Formula & Case & Functional & Remark & Mean initial-state O 1s binding-energy shift (relative to the same atoms without the defect) [eV] \\
\hline
low-density non-crystalline InGaZnO4 (mass density 5.53 g/cm³) & 10 non-hydroxyl O atoms (those within 4 Å of the defect) at interstitial H (charge -1; as a hydroxyl; nearest metals Zn at 2.6 Å, In at 2.8 Å, Ga at 2.9 Å, Ga at 2.9 Å and In at 3.1 Å) & DFT (r2SCAN) & not checked against measurements; a learned potential made the glass; it may ionize in a larger cell; metals trap two of the electrons, and in HSE06 such forms are almost never as stable as charge +1; without the cell's charged background, about 0.2 eV higher per unit of positive charge & -0.05 \\